Simulation summary

Within HSE06 hybrid DFT, the Bi–H complex (Bi_Ge–H_i) in diamond-cubic germanium (experimental lattice constants, q = 0, C_3v point group) (remark: the cell may be too small) is found to have a H-Ge bond distance at the defect in the 64-site cell with one k-point of 1.585 Å.